At the r²SCAN level, a Ga atom (bonded to 4 O; 3.14 Å from the defect) at an O vacancy (charge 0; the missing O was bonded to 2 In and 1 Ga; nearest metals Ga at 1.5 Å, In at 1.7 Å, In at 2.7 Å, Ga at 3.1 Å and Ga at 3.2 Å) in a-In-Ga-O (cation ratio In:Ga = 1:1) (remark: such values missed their lab check; a learned potential made the glass) shows a ⁷¹Ga quadrupolar coupling constant C_Q of 11.3 MHz and an EFG asymmetry parameter η of 0.52. According to scalar-relativistic ωB97M-V, an isolated pair of neutral Cd and Hg atoms (lowest electronic state found, relative to the separate atoms) (remark: not checked against measurements) has an interatomic potential at 1.5 Å of 41.62 eV, an interatomic potential at 1.6 Å of 27.60 eV, an interatomic potential at 1.8 Å of 12.23 eV, an interatomic potential at 2 Å of 5.467 eV, an interatomic potential at 2.2 Å of 2.458 eV and an interatomic potential at 2.4 Å of 1.100 eV. At the HSE06 on r2SCAN geometries level, an O atom (bonded to 2 Ga and 1 Zn at 1.81 to 1.94 Å) in amorphous phase of InGaZnO4 (3 K/ps quench) (defect-free quenched configuration #2) (remark: such values missed their lab check; a learned potential made the glass) shows a ¹⁷O NMR quadrupolar coupling parameter C_Q of 5.80 MHz. According to r²SCAN, lithium interstitial in amorphous Na2Si2O5 (charge state +1, averaged over the lowest-energy site in each cell) (remark: this method missed its lab check; a learned potential made the glass) has a distance from Li to its nearest neighbor of 1.86 Å. At the ωB97M-V//ωB97X-D3(BJ) level, the gas-phase abstraction SiH4 + H → SiH3 + H2 (remark: this method missed its lab check on activation energies) shows an activation enthalpy ΔH‡ at 298 K for the doublet pathway from isolated reactants of 14.1 kJ mol⁻¹. At the scalar-relativistic r2SCAN level, the Ru–Lu pair (neutral atoms, isolated) (spin-polarized (unrestricted), lowest state found) shows a N↑ − N↓ at 0.35 Å separation of 1, a N↑ − N↓ at 0.4 Å separation of 3, a N↑ − N↓ at 0.45 Å separation of 1, a N↑ − N↓ at 0.5 Å separation of 1, a N↑ − N↓ at 0.6 Å separation of 1 and a N↑ − N↓ at 0.7 Å separation of 1. According to r2SCAN with semicore states, an In atom (bonded to 6 O at 2.09 to 2.28 Å) in amorphous In-Ga-Zn oxide (In:Ga:Zn = 1:2:1) (defect-free, quenched sample 3) (remark: such values missed their lab check, which had only other elements; a learned potential made the glass) has a ¹¹⁵In quadrupole coupling C_Q (eQV_zz/h) of 147 MHz. According to rev-vdW-DF2, NH2 adsorbed on Ir(111) already carrying 3.9 NH adsorbates per square nanometre (in-plane cell area 1.03 nm²) (remark: the layer has a lower arrangement that the search missed; the search may have missed a lower arrangement of the layer) has a shortest N–Ir bond length between adsorbate and surface of 2.09 Å and a N–H bond length in the adsorbate of 1.02 Å. According to RPBE on rescaled rev-vdW-DF2 geometries, the Ge_Ni defect at a site 3.4 Å under the (100) surface of ferromagnetically ordered Ni (remark: the same calculation in rev-vdW-DF2 missed its lab check on pure metals) has a Ge-on-Ni substitutional formation energy E_form with chemical potentials from the elemental solids (Ni ferromagnetic) of -0.76 eV and a solute segregation energy (zero at the corresponding site 5.2 Å deep, negative where this site is more stable) of 0.03 eV. At the HSE06 (relaxed in HSE06) level, one N atom replacing one O atom in amorphous In-Zn oxide (In:Zn atomic ratio 5:1) (O site, d(In–O) = 2.04, 2.07, 2.11 Å in the defect-free cell) (remark: a learned potential made the glass; not checked against measurements, and a related check on crystals missed; one site in one model) shows a reaction energy ΔE for V_O (charge 0) + ½N2 → filled site (charge -1) with E_F at the conduction band minimum (negative if favourable) of 1.89 eV and a reaction energy ΔE for V_O (charge +2) + ½N2 → filled site (charge -1) with E_F at the conduction band minimum (negative if favourable) of 2.01 eV. According to HSE06 ΔSCF on r2SCAN+rVV10 geometries, a Hf atom (in C6H17HfN2; bonded to H and 2 N, and to 2 O of the surface) of the adsorbed product of the step O-Hf(NEtMe)3* + H2 → O-HfH(NEtMe)2* + HNEtMe (earlier: Hf(NEtMe)4 binds at O-H and loses NEtMe as HNEtMe) on hydroxylated α-cristobalite SiO2(101) (single silanols, 4.9 OH/nm²) (surface coverage 0.61 nm⁻²) (remark: not checked against measurements; the product may have lower forms; less sure for a transition metal in a compound) has a Hf 4f7/2 BE shift (ref. Hf bound to 4 N in gaseous TEMAH) of 0.80 eV. At the r²SCAN level, C on Si's site next to P on Si's site in beta-Si3N4 (P63/m) (charge -1, atom: N with 1 P at 1.54 Å and 1 Si at 1.66 Å, 1.5 Å from the defect) shows a QTAIM atomic charge of N in the ground state of -2.15 e and a change in N Bader charge relative to the perfect crystal of 0.16 e.